amorphous InGaZnO4 (a-InGaZnO4), O atom (bonded to 3 In and 1 Ga; 3.44 Å from the defect) at interstitial H (charge -1; as a hydroxyl; nearest metals Ga at 2.5 Å, In at 2.6 Å, Zn at 2.8 Å, Zn at 2.9 Å and In at 3.1 Å); LAK on r2SCAN geometries (remark: such values missed their lab check; a learned potential made the glass; it may ionize in a larger cell; metals trap two of the electrons, and in HSE06 such forms are almost never as stable as charge +1); quadrupole coupling C_Q of ¹⁷O 2.69 MHz